Q: What does r2SCAN+D3(BJ) give for oxygen-site arsenic (As$_{O}$) (site 4 of 4) in La$_2$ZnO$_4$ [P-1] (1 in 16)?
A: The net spin magnetisation per cell is 1 μB and the maximum atom-resolved spin moment is 0.373 μB.